First-principles data

We ran optB86b-vdW on CdAtCl (space group C2) (remark: doubtful: it includes the strain energy of another functional's geometry) and found that its mixing enthalpy with respect to I-42d CdAt2 and I-42d CdCl2 is 13.11 meV per atom.
We ran optB88-vdW on a neutral vacant Y site in Mg3Y3RhCuZn (space group P3) (27 atoms per supercell) and found that its density of states N(E) averaged over approximately EF ± 0.4 eV is 0.747 states/eV per atom.
When the (001) surface of LaO3 (space group Cmcm) (6.2 Å film) is calculated with HSE06 hybrid DFT (remark: doubtful: it includes the strain energy of another functional's geometry), the surface energy per unit area is 0.69 J m-2.
When a Zr3IrNi2Zn3(10-10) slab (space group P-62m) (6.1 Å thin film) is calculated with HSE06 hybrid DFT, the calculated band gap is 0.00 eV.
When InAl2GaP2Sb2 (space group P1) is calculated with DFT (PBEsol), the atomic volume is 25.5 Å³/atom.
We ran BEEF-vdW on Ba2ZnO3 (space group C2/c) (remark: doubtful: it includes the strain energy of another functional's geometry) and found that its ΔEf is -2.32 eV/atom.
When Ti substituting for Zr in SrLa2ZrO6 (space group R3) (1 in 4) is calculated with r2SCAN meta-GGA, the substitution energy is 1.23 eV.
We ran MACE-MPA-0 (machine-learned potential) on Au6In2Sn (space group C2/m) and found that its atomic volume is 20.3 Å³/atom.
We ran vdW-DF on an Ir4Ni(10-11) slab (space group R-3m) (4.6 Å thin film) and found that its work function Φ is 5.19 eV.
When SrTeF6 (space group C2/m) is calculated with PBEsol+D3(BJ), the calculated band gap is 4.39 eV.
We ran r2SCAN meta-GGA on Mo at the Ag position in wurtz-stannite Ag2CdGeS4 (1 of 8 replaced) and found that its lattice constant a is 7.821 Å, its b-axis lattice constant is 6.974 Å, its c is 6.767 Å, its mean dopant–neighbour distance over the 4 closest atoms is 2.315 Å and its ΔV_atom/V_atom is 0.246 %.
We ran r2SCAN meta-GGA on Hf at the Pb position in tetragonal PbTiO3 (1 of 8 replaced) and found that its lattice constant a is 3.819 Å, its c is 4.509 Å, its mean dopant–neighbour distance over the 8 closest atoms is 2.251 Å and its ΔV_atom/V_atom is -0.693 %.